DFT results

Crystal & Space group & Theory & Width of the fully spin-polarized energy window below the VBM [eV] & CBM offset between the two spin channels [eV] \\
\hline
V(SO4)F & P-1 & r²SCAN+U & 1.77 & 1.27 \\